r2SCAN+U gives Fe1 La4 Ni3 O12 (P-1) a density of 7.03 g/cm³.
DFT (r2SCAN) predicts that Ge3 Sr2 (Cmcm) (remark: elastically unstable) has a density of 4.80 g/cm³.
DFT (r2SCAN) gives Au5Ge (C2) a density of 16.6 g/cm³.
DFT (r2SCAN) predicts that Ge1 Pt3 Sn4 Sr2 (P-4m2) has a density of 9.16 g/cm³.